formula; space group; system; theory; result
(110) L21 AlCu2Zr surface; -; 8.7 Å slab; PBEsol; "mean distance to the closest neighbouring atom 2.629 angstrom; slab thickness between the outermost nuclei 6.623 angstrom; closest atom–atom distance 2.623 angstrom"
(100) TaTiSi2 surface; Immm; 5.4 Å slab; PBE; "mean distance to the closest neighbouring atom 2.580 angstrom; slab thickness between the outermost nuclei 3.701 angstrom; closest atom–atom distance 2.547 angstrom"
LaCI; C2/m; sheet, 1 layer; PBE+D3(BJ); "mean distance to the closest neighbouring atom 2.360 angstrom; vertical height h between the lowest and highest atoms 7.368 angstrom; a 4.128 angstrom; cell length b 7.558 angstrom"
VO2; -; (001) film, about 7 Å thick, with Ti for the outermost V; PBE; "mean distance to the closest neighbouring atom 1.852 angstrom; vertical height h between the lowest and highest atoms 5.726 angstrom; shortest interatomic distance between a substituted site and the remainder of the film 1.806 angstrom"